r2SCAN meta-GGA run on Ra2CdRuO6 (space group Fm-3m, cubic) finished: magnitude of CQ(Ru) = 76.9 MHz, position of the highest-frequency peak in the ruthenium NQR spectrum = 23.1 MHz, main component Vzz of the EFG tensor at O = 7.12 ×10²¹ V/m², oxygen electric field gradient (EFG) asymmetry parameter = 0.34, magnitude of CQ(O) = 4.40 MHz, position of the highest-frequency peak in the oxygen NQR spectrum = 1.29 MHz